BEEF-vdW on rescaled rev-vdW-DF2 geometries gives Hf_Co in CoSi(100) (Co/Si-terminated, site depth 0.9 Å) (remark: the same calculation in rev-vdW-DF2 missed its lab check on pure metals; the clean slab may be magnetic) a substitution energy of Hf for Co relative to solid Hf and ferromagnetic bulk Co of 0.18 eV.
BEEF-vdW on rescaled rev-vdW-DF2 geometries gives B in place of one Ir atom in the top plane of the Ir(111) surface (B relaxes off the site) (remark: the same calculation in rev-vdW-DF2 missed its lab check on pure metals) an energy change on replacing one iridium atom with boron drawn from gaseous BH3 less 3/2 H2, the removed atom going to solid iridium of 0.09 eV and a segregation energy ΔE_seg referenced to a like site 4.4 Å beneath the surface (negative values favour this site) of -0.69 eV.